Computed values

LDA run on Sc4Zr2In2ON in I4/mmm finished: DOS within ~0.2 eV of EF = 0.624 states/eV per atom
HSE06 run on VPt2S3Se3 in P3m1 finished: DOS within ~0.2 eV of EF = 0.216 states/eV per atom, spin polarisation in the vicinity of the Fermi level = 36.80 %, maximum local spin moment = 1.823 μ_B
SCAN run on Au5InGe in P4/mmm finished: DOS within ~0.2 eV of EF = 0.324 states/eV per atom
MS-B86bl run on Mg4RhAg in P4/mmm, at 3 GPa finished: DOS within ~0.2 eV of EF = 0.276 states/eV per atom
HISS run on VTiSiC3 in P3m1, at 6 GPa finished: DOS within ~0.2 eV of EF = 0.226 states/eV per atom
r²SCAN run on Ga3AlN3Sb in R3m (remark: doubtful) finished: DOS within ~0.2 eV of EF = 0.164 states/eV per atom
HSE06 run on CaGe2Zn2 in I4/mmm finished: DOS within ~0.2 eV of EF = 0.167 states/eV per atom
r2SCAN+SOC run on molybdenum phosphide in P-6m2, +2.4% uniaxial strain along [1-100], other dimensions held finished: DOS within ~0.2 eV of EF = 0.407 states/eV per atom, ⟨vF⟩ = 5.959 10⁵ m/s, strain-induced change in total energy = 8.959 meV per atom, uniaxial tensile stress (negative in compression) = 8.202 GPa
HSE06 run on Cu5AgSi in P4/mmm, on the lattice of Pd5AgSi finished: DOS within ~0.2 eV of EF = 0.344 states/eV per atom
rMS-RPBEl run on TiIn3 in I4/mmm finished: DOS within ~0.2 eV of EF = 0.498 states/eV per atom, ⟨vF⟩ = 4.631 10⁵ m/s
WC run on Zr2PdNi3In2 in P-4m2 finished: DOS within ~0.2 eV of EF = 0.757 states/eV per atom
optB86b-vdW run on IrSn2 in Fm-3m finished: DOS within ~0.2 eV of EF = 0.464 states/eV per atom, ⟨vF⟩ = 7.278 10⁵ m/s